According to LAK, a 2D sheet of BiSb₅Te₉ (+2% uniaxial strain in its plane, at right angles to a shortest lattice vector) has an energy relative to the unstrained cell of 2.285 meV/atom and a uniaxial stress, positive in tension of 1.099 N/m.

At the PBE0 level, W2SeTe3 in P3m1 (+1.2% uniaxial strain along [11-20]) shows a calculated band gap of 1.81 eV.

At the PBEsol level, Rb2MnF4 in I4/mmm (+1.5% biaxial strain in the (001) plane, other dimensions held) shows a magnetic moment of 0.00 μB/atom.

At the MACE-MPA-0 (machine-learned potential) level, GeTiO₄ in P6₃mc shows a volume of 23.1 Å³/atom.

According to PET-MAD-S 1.6 (machine-learned potential), ordered Ge₀.₂₅Si₀.₇₅C in R3m has a volume of 10.8 Å³/atom.

At the PET-OMat-S (machine-learned potential) level, Nb₂Cr₂CN in P4mm (-4.5% uniaxial strain along [100], other dimensions held) shows an energy relative to the unstrained cell of 33.96 meV/atom and a uniaxial stress, positive in tension of -22.44 GPa.

According to LDA, Zr₃MoN₄ in Cmmm has a density of states within about 0.2 eV of the Fermi level of 0.314 states/eV per atom.

At the MACE-MPA-0 (machine-learned potential) level, Mn₂Co₄GaSn in R3̄m shows a formation energy of -0.18 eV/atom.